DFT results

Zr3Ti2Si3 [P63/mcm], Hf substituting for Ti, 1 in 8 by DFT-PBEsol => density of states within about 0.4 eV of the Fermi energy 0.574 states/eV per atom
NiAl (nickel monoaluminide) [R-3m], +1.6% biaxial epitaxial strain on (0001), i.e. {111} referred to the cubic parent cell by DFT-PBE => density of states within about 0.4 eV of the Fermi energy 0.496 states/eV per atom
AuBeSb [Cmc2₁], Mg_{Au}, substituted fraction x = 1/8 by DFT-PBEsol => density of states within about 0.4 eV of the Fermi energy 0.207 states/eV per atom
Ta₂WMoSi₈ [Cmm2], Nb_{Ta} (site 1 of 2), with 16.7% niobium by DFT-PBEsol => density of states within about 0.4 eV of the Fermi energy 0.244 states/eV per atom